Simulation summary

Within WC, Ti2Pt2GeSi (space group P-4m2) is found to have a calculated band gap of 0.85 eV.
Within PBEsol+D3(BJ), ZnGeAsP (space group P-4, no. 81) (2 + 2 superlattice) is found to have a calculated band gap of 0.76 eV.